Within DFT-r2SCAN, the (010) surface of Pd4P (space group Cmmm) is found to have a surface formation energy of 1.4 J/m2.
Within r²SCAN+rVV10, Fd-3m LaPt2(111) on Fm-3m BaSe(100) (remark: this method failed a lab check: work of separation) is found to have a W_sep of 1.16 J/m2.
Within r²SCAN+rVV10, Fm-3m PbF2(110) on I4/mmm SnF4(001) is found to have a W_sep of 0.148 J/m2, a smallest cross-interface atomic separation of 2.79 angstrom and an interfacial dipole of -0.483 eV.
Within r²SCAN+rVV10, B1 MgO(100) on hexagonal Si3N4(10-10) is found to have a W_sep of 2.19 J/m2, a smallest cross-interface atomic separation of 1.67 angstrom and an interfacial dipole of -3.88 eV.
rhombohedral CdCl2(0001) on trigonal Ge2Sb2Te5(0001) was studied in r²SCAN+rVV10, where its W_sep equals 0.195 J/m2, its smallest cross-interface atomic separation equals 3.65 angstrom and its interfacial dipole equals -0.0213 eV.
Within HSE06+SOC, the junction between InxGa1−xAs (x = 0.875) and InP, strained to In0.75Al0.25As (001) is found to have a barrier height for electrons going from In0.875Ga0.125As to InP of 0.466 eV, a barrier height for holes going from In0.875Ga0.125As to InP of 0.389 eV, a theoretical band gap of In0.875Ga0.125As of 0.353 eV and a theoretical band gap of InP of 1.21 eV.
Within r²SCAN+rVV10 with HSE06 band edges, the cubic AlAs(111)A/hexagonal CdS(10-10) heterojunction is found to have a barrier height for holes going from AlAs to CdS of 1.23 eV and a barrier height for electrons going from CdS to AlAs of 1.02 eV.
Within r²SCAN+rVV10, an Ag(111) contact to MoSi2N4 monolayer is found to have a work of separation without relaxation of 0.460 J/m2, an interlayer distance of 3.04 angstrom, a contact work function of 4.56 eV and a vacuum-level shift ΔE_vac upon sheet adsorption of -0.985 eV.